Calculated properties

Compound & Symmetry & Case & Theory & Remark & Result \\
\hline
Ge$_2$Sb$_2$O$_5$ & P$\bar{3}$m1 & - & LDA & - & mean atomic volume 14.0 A^3/atom \\
TiCrN2 & P3m1 & - & PBEsol & - & mean density of states in a window of roughly ±0.4 eV centred on E$_F$ 0.528 states/eV per atom; electron spin polarization in an energy window around E$_F$ 21.49 %; max. atomic spin moment m$_s$ 2.208 Bohr magnetons; ΔE relative to the P$\bar{3}$m1 configuration -15.96 meV/atom \\
3R-copper aluminum oxide & - & (0001) in-plane biaxial strain of +2.4% & PBEsol0 & - & calculated VBM–CBM gap 4.03 eV \\
Si$_2$CGe & Pmn2$_1$ & (001) in-plane biaxial strain of -0.75% & PBE & - & mean density of states in a window of roughly ±0.2 eV centred on E$_F$ 0.136 states/eV per atom \\
NbHfN$_2$ & P$\bar{6}$m2 & (0001) in-plane biaxial strain of +0.5% & PBE & - & unit-cell parameter a 3.068 Å; unit cell dimension c 5.546 Å; density ρ 10.99 g/cm3; average nearest-neighbour interatomic distance 2.238 Å; min. Hf–1NN distance 2.273 Å; longest Hf–neighbour distance in the first coordination sphere 2.273 Å \\
RhFe$_3$N & Pm$\bar{3}$m & (111) in-plane biaxial strain of -0.8% & MACE-MPA-0 (machine-learned potential) & - & energy relative to the unstrained structure 1.319 meV/atom; average of the two in-plane principal stresses (tension taken as positive) -2.342 GPa \\
RbO & F-43m & - & PBEsol & - & mean density of states in a window of roughly ±0.2 eV centred on E$_F$ 4.472 states/eV per atom; average Fermi velocity 0.713 10⁵ m/s; ΔE (vs. P$\bar{6}$2m phase) 763.7 meV/atom \\
ZrHf$_2$GeO$_8$ & Pmm2 & - & MACE-MPA-0 (machine-learned potential) & - & mean atomic volume 11.2 A^3/atom \\
Al$_2$InSc$_2$N$_5$ & R$\bar{3}$m & (0001) in-plane biaxial strain of +3% & PET-MAD-S 1.6 (machine-learned potential) & - & energy relative to the unstrained structure 29.21 meV/atom; average of the two in-plane principal stresses (tension taken as positive) 14.38 GPa \\
BaAl2HfO6 & P4/mmm & at 5 GPa & r2SCAN & doubtful & hole effective mass (harmonic mean over directions) 2.115 m_0 \\
Nb$_2$TaN$_3$ & P$\bar{3}$m1 & - & PET-OMAD-S (machine-learned potential) & - & mean atomic volume 10.5 A^3/atom \\
zinc metastannate & R32 & - & PBE+D3 & - & hole effective mass (harmonic mean over directions) 1.768 m_0 \\
BiMgCsH$_6$ & P3m1 & - & PBEsol & - & ΔH$_f$ 0.11 eV/atom \\
SrZnO2 & P4/mmm & - & rigid-ion Morse (force field) & - & lowest zone-centre optic mode frequency (negative when imaginary) -234.0 1/cm \\
NbTi$_4$N$_5$ & R$\bar{3}$m & +0.8% uniaxial strain parallel to [0001] & r2SCAN & - & mean atomic volume 9.8 A^3/atom \\
Ru$_3$Pt$_2$ & I4/mmm & +1.6% biaxial strain in (001), no Poisson relaxation & SevenNet-l3i5 (machine-learned potential) & - & energy relative to the unstrained structure 13.76 meV/atom; average of the two in-plane principal stresses (tension taken as positive) 8.906 GPa \\